## MgHgTe2 (I-42d), temperature: 600, bands: hse06, carriers: electrons, doping: 19
phonons at Γ and the response to a field (r2SCAN+rVV10) results
ε_static as supplied to AMSET: 12.8
effective polar phonon frequency in energy units: 13 meV

## Ag2MgGeS4 (P-42m)
phonons at Γ and the response to a field (r2SCAN) results
ε_static as supplied to AMSET: 8.2
effective polar phonon frequency in energy units: 38 meV

## chalcopyrite AgInS2, temperature: 600, bands: hse06, carriers: electrons, doping: 19
phonons at Γ and the response to a field (r2SCAN) results
ε_static as supplied to AMSET: 9.7
effective polar phonon frequency in energy units: 34 meV

## Ag2MgSiTe4 (I-42m)
phonons at Γ and the response to a field (r2SCAN+rVV10) results
ε_static as supplied to AMSET: 9.8
effective polar phonon frequency in energy units: 28 meV

## ordered Mg0.75Zn0.25Te (I-42m), temperature: 600, bands: hse06, carriers: electrons, doping: 19
phonons at Γ and the response to a field (r2SCAN+rVV10) results
ε_static as supplied to AMSET: 7.9
effective polar phonon frequency in energy units: 32 meV

## Cu2Ga2Se3S (C2)
phonons at Γ and the response to a field (r2SCAN) results
ε_static as supplied to AMSET: 11.3
effective polar phonon frequency in energy units: 32 meV

## HgCd4Te5 (R3m)
phonons at Γ and the response to a field (r2SCAN+rVV10) results
ε_static as supplied to AMSET: 12.5
effective polar phonon frequency in energy units: 17 meV

## InGeTe3 (P-31m)
phonons at Γ and the response to a field (r2SCAN+rVV10) results
ε_static as supplied to AMSET: 18.1
effective polar phonon frequency in energy units: 16 meV

## Ca2AsI (R-3m)
phonons at Γ and the response to a field (r2SCAN) results
ε_static as supplied to AMSET: 11.8
effective polar phonon frequency in energy units: 23 meV

## Cu2CdSiTe2Se2 (C2), temperature: 300, bands: hse06, carriers: holes, doping: 19
phonons at Γ and the response to a field (r2SCAN) results
ε_static as supplied to AMSET: 12.1
effective polar phonon frequency in energy units: 21 meV

## In2SbP (I-42d)
phonons at Γ and the response to a field (r2SCAN) results
ε_static as supplied to AMSET: 15.5
effective polar phonon frequency in energy units: 32 meV

## MgCdTeS (P3m1)
phonons at Γ and the response to a field (r2SCAN+rVV10) results
ε_static as supplied to AMSET: 8.5
effective polar phonon frequency in energy units: 33 meV